Simulation summary

Q: What does PBE0 give for As4Cs6LaO16Sc in C2/m?
A: The ΔH_f is -2.06 eV per atom.

Task: estimate the r²SCAN result for Ag2HgO2 in P43212.
Answer: ΔH_f -0.27 eV per atom